Computed values

According to transition-state theory on RPBE//r2SCAN+rVV10, the reaction NMe2* → NMe* + CH3* (ligand's decomposition on a metal; following HNMe2 → NMe2* + H) on bare Pt(111) facet (lateral cell area of 1.07 nm²) (remark: not checked against measurements; its electronic state is in doubt) has a log k (base 10, s⁻¹) relative to the beginning of the reaction pathway, T = 100 °C of -9.4, a log k (base 10, s⁻¹) relative to the beginning of the reaction pathway, T = 200 °C of -4.6, a log k (base 10, s⁻¹) relative to the beginning of the reaction pathway, T = 300 °C of -1.4 and a log k (base 10, s⁻¹) relative to the beginning of the reaction pathway, T = 400 °C of 0.8.
According to ωB97M-V/SMD//B3LYP-D4, aqueous-phase scission of the indium–oxygen bond in InF2(H2O)-OIn(OH)2(H2O) (a molecular model for In2O3) by HF (3 additional explicit water molecules, 1 M etchant, pathway in which the metal first binds the incoming group) (remark: this method missed its lab check; includes the metal's uptake of water; the metal may hold too few waters; forms with a further bridge, which can be much lower, were left out) has a relative electronic energy of the pre-reactive complex (separated reactants set to zero) of -170.4 kJ mol⁻¹ and an electronic energy of TS1 (In–F bond formation) relative to the isolated reactants of -138.0 kJ mol⁻¹.
At the LAK on r2SCAN geometries level, an O atom (bonded to 2 In and 1 Ga at 1.89 to 2.19 Å) in a-InGaO (In:Ga = 3:1) (sample 8, generated by quenching, no defect introduced) (remark: such values missed their lab check; a learned potential made the glass) shows a C_Q(¹⁷O) of 3.10 MHz.
According to r2SCAN+rVV10, the band of the antisymmetric N-C stretch of CH3 bonded to N (mixed with the rock of CH3 bonded to N; one mode per cell) at the reacting site before the step NMe2* + H* → HNMe2 (earlier: HNMe2 dissociates at a bond to H) on bare Ru(0001) (1.0 nm² cell) has a mean bond distance of the stretching bonds of 1.463 angstrom, a bond-parallel Cartesian force constant k∥ between the two bonded atoms of 18.4 eV/Å² and a band composition (share of the assigned motion) of 54 %.
According to RPBE//rev-vdW-DF2, SiICH3* on ScSi(010) (Sc/Si termination, cell with c < a < b) (remark: the same calculation in rev-vdW-DF2 missed its lab check; some starts fell apart, so it may be short-lived) has an energy of formation from CH4(g), SiH4(g), HI(g) and H2(g) of 0.63 eV.
According to r2SCAN+rVV10 on rescaled r2SCAN geometries, B hopping between interstitial positions in ZrSi2 (Cmcm, No. 63) (in its equilibrium configuration B kicks out a host Si atom and occupies its site) (remark: not checked against measurements; an unconverged hop may be higher) has a classical energy barrier to three-dimensional migration (no ZPE) of 1.28 eV and an Em for 3D diffusion (incl. r2SCAN ZPE) of 1.29 eV.
According to r2SCAN, P impurity at the Sigma 11 (332) symmetric tilt boundary about [1-10] in fcc Cu (area per solute atom of 1.20 nm²) (remark: not checked against measurements) has a free-surface segregation energy, ΔE_seg^FS, relative to substitutional solute in bulk Cu, for the lowest-energy site on either fracture surface (negative = segregation favored) of -1.42 eV.
According to r2SCAN+rVV10, a bilayer of WSiGeN4 (N-Si-N-W-N-Ge-N from the bottom) on WSi2N4 in AbBcBbA CbBaBbC stacking (site order bottom to top, uppercase = anion, coherently strained layers) (remark: not checked against measurements) has an absolute Γ-point VBM position (referenced to the vacuum above) of -5.651 eV, a projected weight of the highest-energy valence band state on layer 1 from the bottom of 52 %, a projected weight of the highest-energy valence band state on layer 2 from the bottom of 48 %, a conduction band minimum at K relative to the top vacuum level of -3.655 eV, a layer 1 contribution to the CBM (layers counted from the bottom) of 0.00 % and a layer 2 contribution to the CBM (layers counted from the bottom) of 100 %.
According to ωB97M-V/SMD//B3LYP-D4, the Si–H bond of the SiGe model cluster SiH2(GeH3)–H oxidized by aqueous CH3C(O)OOH in the presence of HF (microsolvated by 3 additional waters, 1 M etchant with its components preassociated, oxidation via a stepwise route) (remark: this method missed its lab check; no saddle was found, so a constrained structure stands in for it; in ωB97M-V/SMD it lies below a neighboring minimum, so is no barrier from that side) has an activation free energy ΔG‡ from the isolated reactants to TS1 at 25 °C (H transfer with formation of the Si-O bond) of 101.3 kJ mol⁻¹.
At the r2SCAN+rVV10 level, a bilayer of SnSSe (S-Sn-Se from the bottom) in AbC BaC stacking (sites labeled bottom to top, uppercase for anions and lowercase for cations) (remark: not checked against measurements) shows a ΔE vs. AbC AcB stacking of -5.03 meV per unit cell, an electrostatic potential step Δφ across the slab (vacuum above minus below) of 524.1 mV and a transferred electron density Δn (bottom layer → top layer) of 2.60 ×10¹² cm⁻².
At the r2SCAN+rVV10 level, a C atom (bonded to 3 H and C; one of 2 alike) of intact adsorbed acetylacetone (enol) on amorphous HfO2 with 6.7 F atoms/nm² (coverage = 0.84/nm2) (remark: one small patch, and a learned potential made the glass; the surface is metastable, as it has a lower form) shows a carbon–hydrogen bond length of 1.09 angstrom, a length of the C–C bond of 1.48 angstrom and a height z (z = 0 at the top heavy atom of the adsorbate-free surface) of 0.1 angstrom.
At the PBEsol on rescaled r2SCAN geometries level, a free-standing (001) slab, 0.66 nm thick, of Al3Hf (I4/mmm, No. 139) (tI8 D0₂₂ lattice, 3 layers thick, both surfaces Al-terminated, at 300 K, conduction along [110]) (remark: not checked against measurements) shows a Sharvin conductance per unit width with EF shifted by -0.2 eV of 3.83 G₀/nm, a Sharvin conductance per unit width with EF shifted by -0.1 eV of 3.86 G₀/nm, a Sharvin conductance per unit width with EF shifted by +0.1 eV of 6.01 G₀/nm and a Sharvin conductance per unit width with EF shifted by +0.2 eV of 6.31 G₀/nm.
According to r2SCAN on r2SCAN+rVV10 geometries, the adsorbed product of the step O-VCl3* + H2O + H2O → O-VCl2(OH)* + HCl + H2O (earlier: VCl4 binds at O-H and loses Cl as HCl) on (101) surface of α-cristobalite SiO2 with a single-silanol density of 4.9 nm⁻² (coverage = 0.61/nm2) (remark: the product may have lower forms) has a ΔE_vac relative to the adsorbate-free surface of 0.24 eV.
At the binary-encounter-Bethe (BEB) theory on G0W0 levels//ωB97X-D3(BJ) level, gaseous AlMe2(NHMe) (name: dimethyl(methylamido)aluminium) (remark: this method missed its lab check) shows a maximum total electron ionization cross section σ_max of 15.6 Å².
According to LAK on r2SCAN geometries, an In atom (with a share of the trapped electrons; neighbours O at 2.15, 2.21, 2.28, 2.31 and 2.34 Å; nearest metal Zn at 2.74 Å; 1.95 Å from the defect) at an O vacancy (charge 0; the missing O was bonded to 3 In and 2 Zn; nearest metals Zn at 1.6 Å, In at 1.9 Å, In at 2.4 Å, Zn at 2.4 Å and In at 2.7 Å) in a-InZnO (In:Zn = 1:2) (remark: such values missed their lab check, which had only other elements; a learned potential made the glass; includes a lasting rearrangement of the glass) has a ¹¹⁵In quadrupolar coupling constant C_Q of -163 MHz and an EFG asymmetry parameter η of 0.19.
According to PBEsol, a single Nb adatom on clean ZrN(100) (adsorption only, no surface reaction) (remark: the same calculation in r2SCAN+rVV10 missed its lab check; the program warned about an electronic state) has an E_bind vs. free atom (> 0 if bound) of 4.56 eV.
According to ωB97M-V/SMD//B3LYP-D4 with no outer waters, the aqueous conversion of [Hf(C9H6NO)(OH)3(H2O)] (distorted octahedral, singlet, ligand bound by 1 phenolic O and 1 ring N) to [Hf(C9H6NO)(OH)3(H2O)2] (octahedral, singlet, ligand bound by 1 phenolic O) (balanced by liquid water; ligand, in any protonation state: 8-hydroxyquinolinate) (remark: not checked against measurements) has a Gibbs energy change under standard-state conditions at 25 °C of 22.7 kJ mol⁻¹.
According to HSE06, the Ge-Fe pair (Ge_Ga–Fe_Ga) in wurtzite GaN (P6_3mc, No. 186) (charge 0, spin 2, about C1 symmetry, nucleus: Ge with 4 N at 1.83 to 1.89 Å, part of the defect, 3.22 Å from the atom with the most spin) (remark: the isotropic part lacks core polarization) has an isotropic component of the germanium-73 hyperfine tensor of 0.10 MHz and an anisotropic ⁷³Ge hyperfine coupling constant b (A∥ = a + 2b) of -0.06 MHz.
At the r2SCAN level, a Zn atom (neighbours O at 1.87, 1.93 and 2.15 Å; H at 1.54 Å; nearest metal Zn at 2.83 Å; 1.54 Å from the defect) at an O vacancy with one H 3.6 Å away (charge -1; as H on metal; the missing O was bonded to 1 In and 3 Zn; the metals nearest to the vacant site are In at 2.0 Å, Zn at 2.1 Å, In at 2.4 Å, In at 2.6 Å and Zn at 3.1 Å) in a-InZnO (In:Zn = 1:1) (remark: such values missed their lab check; a learned potential made the glass; it may ionize in a larger cell; metals trap two of the electrons, and in HSE06 such forms are almost never as stable as charge +1) shows a ⁶⁷Zn quadrupole coupling C_Q (eQV_zz/h) of 36.6 MHz and an EFG asymmetry parameter η of 0.60.
According to PBEsol on HSE06 geometries, As on Ge's site next to interstitial H in rutile GeO2 (P42/mnm) (charge +1, spin 1/2, about C1 symmetry, nucleus: Ge with 6 O at 1.85 to 1.91 Å, 3.41 Å from the atom with the most spin) (remark: this charge is never the stable one; the isotropic part lacks core polarization) has an isotropic component of the germanium-73 hyperfine tensor of -23.0 MHz and an anisotropic ⁷³Ge hyperfine coupling constant b (A∥ = a + 2b) of -0.33 MHz.
At the r2SCAN+rVV10 level, a free-standing (001) slab of polar orthorhombic (Pca21) ZrO2 with 6 cation layers (polar axis c, 1×2 cell, with 2 × (OH⁻ added on the positive face and H⁺ added on the negative face), doped with 1 Y for Zr and 1 interstitial H per 53 Å² cell, dopants in the middle layers) (remark: not checked against measurements) shows a mean change on doping in the bond vectors of cation layer 1, counted from the polarization's positive face of 0.04 angstrom, a mean change on doping in the bond vectors of cation layer 2, counted from the polarization's positive face of 0.08 angstrom, a mean change on doping in the bond vectors of cation layer 3, counted from the polarization's positive face of 0.13 angstrom, a mean change on doping in the bond vectors of cation layer 4, counted from the polarization's positive face of 0.21 angstrom, a mean change on doping in the bond vectors of cation layer 5, counted from the polarization's positive face of 0.32 angstrom and a mean change on doping in the bond vectors of cation layer 6, counted from the polarization's positive face of 0.24 angstrom.
At the r2SCAN level, an O atom (bonded to 3 In and 1 Zn; 3.72 Å from the defect) at an O vacancy holding one H (charge +1; as H on metal; the missing O was bonded to 2 In and 1 Zn; nearest metals Zn at 1.9 Å, In at 2.2 Å, In at 2.5 Å, Zn at 3.2 Å and In at 3.2 Å) in a-InZnO (In:Zn = 5:1) (remark: such values missed their lab check; a learned potential made the glass; the sign means little, as η is near 1) shows a C_Q(¹⁷O) of -3.31 MHz and an EFG asymmetry parameter η of 0.92.
According to r2SCAN+rVV10, one Kr atom in InGaZnO4 in non-crystalline form (at one cell's bottleneck, in a ring of 3 Ga, 2 In, 1 Zn and 6 O atoms, centred 0.95 Å from the nearest atom of the undisturbed glass, closest contact Kr to Zn 2.45 Å) (remark: not checked against measurements; a learned potential made the glass; bonds of the glass change; one of the path's saddles is unconfirmed, so the barrier may be too low; a lower path may be missing; the energy may include a settling of the glass) has a diffusion barrier (highest point on the lowest-barrier path through the glass, relative to the lowest-energy site) of 2.65 eV.
According to LC-ωPBE-D3(BJ)/SMD//B3LYP-D4, aqueous-phase scission of the aluminum–nitrogen bond in Al(OH)2(H2O)-NHAl(OH)2(H2O) (a molecular model for AlN) by H2SO4 (microsolvated by 3 additional H2O, c(preassociated etchant) = 1 mol/L, entering ligand first adds to the metal center) (remark: this method missed its lab check; the change with temperature is unreliable; the metal has fewer neighbors than in many solids, so may react far more easily than its film; the metal may hold too few waters; ωB97M-V's barriers on metals are below measured ones; forms with a further bridge, which can be much lower, were left out) has a decadic logarithm of the Eyring–Polanyi rate per bond in s⁻¹ at 80 °C with the pre-formed etchant complex at 1 mol dm⁻³ of 1.8 and a decadic logarithm of the Eyring–Polanyi rate per bond in s⁻¹ at 160 °C with the pre-formed etchant complex at 1 mol dm⁻³ of 4.0.